Calculated properties

* orthorhombic Cs2CdGe (Cmcm): DFT (r2SCAN) average Bader volume of Cs 42.6 Å3, average Bader volume of Cd 36.5 Å3, average Bader volume of Ge 44.8 Å3
* WFe2Ni9 (P4/mmm): DFT (r2SCAN) average Bader volume of W 13.2 Å3, average Bader volume of Fe 10.3 Å3, average Bader volume of Ni 11.1 Å3